Computed values

| Compound | Space group | Case | Functional | Remark | VBM depth below vacuum [eV] | experiment |
|---|---|---|---|---|---|---|
| monoclinic W₃MoS₆Se₂ | Cm | nanosheet, N = 2 layers | HSE06@PBE | doubtful | 5.0 | - |
| rhombohedral Al₂AsSb | R3m | (112̄0) facet, thickness t = 6.3 Å | HSE06@PBE | - | 5.4 | - |
| beta-Si₃N₄ | P6₃/m | (0001) facet, thickness t = 5.9 Å | PBEsol | - | 6.1 | - |
| wurtzite AlSb | - | (101̄0) facet, thickness t = 11.3 Å | SCAN | - | 5.0 | AlSb (F-43m): ionisation energy = 5.2 eV |